Calculated properties

shorted ferroelectric capacitor of (001)-oriented Hf0.5Zr0.5O2 (space group Pca2_1) with NiO2-terminated LaNiO3(001) electrodes, 8 cation planes thick, ordered alloy, cubic perovskite LaNiO3 strained to fit the film, abrupt single-domain model, polarization counted from cubic fluorite, at the interface that the polarization points away from by r2SCAN+rVV10 (remark: not checked against measurements; the electrode is strained by up to 6.2%; an electrode reconstructed) => areal density of contacts from the film's Hf to the electrode's Ni 7.6 per nm², shortest length of contacts from the film's Hf to the electrode's Ni 3.14 Å, mean length of contacts from the film's Hf to the electrode's Ni 3.36 Å